DFT results

We ran r2SCAN meta-GGA on diffusive transport of oxygen along the Σ3[1-10](112) symmetric tilt GB in rhodium (fcc) (remark: this method missed its lab check) and found that its [1-10] diffusion activation energy, migration plus any defect formation is 0.57 eV, its [11-1] diffusion activation energy, migration plus any defect formation is 1.52 eV, its change in diffusion activation energy from bulk to boundary (direction of lowest activation energy) is -0.96 eV and its Q_gb − Q_v + E_seg (minimum over directions, E_seg < 0 for segregation) is -1.95 eV.
We ran RPBE on diffusive transport of manganese along the Σ3[1-10](111) symmetric tilt GB in copper (fcc) (remark: the same calculation in r2SCAN missed its lab check) and found that its [1-10] diffusion activation energy, migration plus any defect formation is 1.62 eV, its [11-2] diffusion activation energy, migration plus any defect formation is 1.62 eV, its change in diffusion activation energy from bulk to boundary (direction of lowest activation energy) is -0.02 eV and its Q_gb − Q_v + E_seg (minimum over directions, E_seg < 0 for segregation) is -0.01 eV.
When volume diffusion of C in BCC W is calculated with RPBE (remark: the same calculation in r2SCAN missed its lab check), the sum of migration energy and any defect formation energy is 1.48 eV.
We ran RPBE on Mo self-diffusion in bulk Mo (remark: the same calculation in r2SCAN missed its lab check) and found that its sum of migration energy and any defect formation energy is 3.95 eV.